1. Ba2CuPoO6 (space group No. 225): r²SCAN+D3(BJ) density of states within about 0.4 eV of the Fermi energy 0.258 states/eV per atom
2. ordered Ta0.5Nb0.5Ru2Rh (space group No. 25): HSE density of states within about 0.4 eV of the Fermi energy 0.701 states/eV per atom